First-principles data

Ti3ZnGa3Ge2 (P-62m) by AM05 => volume 15.3 Å³ per atom
L11 PtCu (R-3m), at 3 GPa by TM => volume 13.2 Å³ per atom
Hf2TiTe6 (P-3m1), +1% (0001) biaxial strain by r2SCAN+D3(BJ)-ATM => volume 30.2 Å³ per atom
GaAl4As4Sb (I-4m2) by GFN1-xTB (tight binding) => volume 22.9 Å³ per atom
CaZr2TeO8 (Cmmm), +3% (001) biaxial strain by HSE => volume 13.3 Å³ per atom
PdAu2Sn4 (R-3m) by DFT-LDA => volume 22.3 Å³ per atom
ordered Sc0.75Ga0.25N (Cmmm), -0.5% (010) biaxial strain by GGA-PBEsol => volume 10.7 Å³ per atom
InGaS2 (R3m), +0.5% uniaxial strain along [0001] by DFT-LDA => volume 22.8 Å³ per atom